Calculated properties

the reaction Rh(hfac)(CO)2* → Rh(CO)2* + hfac* on Rh(211) precovered with 5.6 O per nm², 1.78 nm² cell, hfac: hexafluoroacetylacetonate by RPBE//rev-vdW-DF2 (remark: it binds differently on the clean surface; DFT didn't follow the whole path; the clean surface's value is doubtful) => ΔΔE_TS (covered − clean, each vs. gas phase) 2.21 eV
reconstructed, initially clean β-Si3N4(0001) slab with 3 Br substituted for each of 1.3 N atoms per nm², reaction N(surface) + 3/2 Br2(g) → 3 Br(surface) + 1/2 N2(g), 1.50 nm² cell by HSE06//r²SCAN+rVV10 (remark: not checked against measurements; a rebuilt layer, which a real surface needn't reach; its edge-sharing tetrahedra may be unusually reactive) => ΔEr averaged over coverage from 0 to this value -7.22 eV
one H2 molecule on free-standing monolayer 1H-MoS2 with a vacancy of one Mo and all its six S neighbours by r²SCAN+rVV10 (remark: r2SCAN+rVV10 missed its lab check on the few such cases measured; the empty opening is metastable; the gas bonds to the opening on its way, and may stay there; the molecule splits and forms again on the way; the molecule can also react with the sheet) => energy at the translocation transition state relative to the isolated gas species and membrane 0.155 eV, ΔE‡ for passage through the sheet from the physisorption well 0.209 eV
germanium vacancy close to the interface between SiO2 and Si0.75Ge0.25(110) strained to the Si lattice constant, 2.8 Å into the Si0.75Ge0.25 from interface 1, at a site bonded to 4 Si by HSE (remark: one site in one model; a nearby site is lower; a lower state of another sort isn't counted; includes a wider rearrangement of the stack; not converged with the cell's size; this method missed its lab check) => effective Hubbard correlation energy U of the defect at charge 0 1.29 eV, effective Hubbard correlation energy U of the defect at charge -1 0.18 eV
adsorbate-free Si(111) (2×2) surface with adatoms and rest atoms, surface Si atom (bonded to 3 Si, and to Hf of the adsorbate; 1.0 Å below the adsorbate-free surface's top heavy atom) beside intact adsorbed HfCl4, coverage 0.65 per nm² by r²SCAN on r²SCAN+rVV10 geometries (remark: the real surface's full reconstruction is left out; partly dissociated, with a bond stretched by over 18%; at best metastable, as a reacted form is lower) => ground-state q_Bader(Si) -0.01 e, Bader charge on Si in the core-hole state, including the charge of the hole -1.46 e
amorphous In-Ga-Zn oxide (In:Ga:Zn = 1:1:2), O atom (bonded to 2 In and 2 Zn; 2.94 Å from the defect) at an O vacancy (charge +2; the missing O was bonded to 4 In; nearest metals In at 2.3 Å, In at 2.4 Å, In at 2.4 Å, Zn at 2.8 Å and In at 3.3 Å) by r²SCAN (remark: not checked against measurements; a learned potential made the glass; includes a lasting rearrangement of the glass; without the cell's charged background, about 0.2 eV higher per unit of positive charge; with the core hole its sign may differ) => initial-state O 1s core-level binding energy shift relative to the O average in the defect-free film 0.58 eV, initial-state O 1s core-level binding energy shift relative to the same atom in the defect-free structure 0.24 eV
CoAl (cobalt aluminide) (No. 221), under a constant hydrostatic pressure of 8 GPa, in tension along [111], other stresses relaxed, stress and strain counted from the hydrostatic state by r²SCAN (remark: run without spin, though a magnetic state lies lower at the highest stress) => volumetric strain at a tensile strain of 15% 8.6 %, volumetric strain at a tensile strain of 17.5% 9.9 %, volumetric strain at a tensile strain of 20% 11.1 %, volumetric strain at a tensile strain of 22.5% 12.3 %, volumetric strain at a tensile strain of 25% 13.4 %, volumetric strain at a tensile strain of 27.5% 14.6 %
bare GaP(110), etch step *GaCl2 + HCl(g) → *GaCl2-Cl + H (on 1 P), where Cl is shared with Ga (HCl splitting its H-Cl bond; once the site has reacted with 2 HCl), 1.25 nm² cell by r²SCAN+rVV10 (remark: not checked against measurements) => adsorption energy E_ads prior to reaction, with negative values for exothermic adsorption -0.65 eV, ΔE from the separated reactants to the product -0.94 eV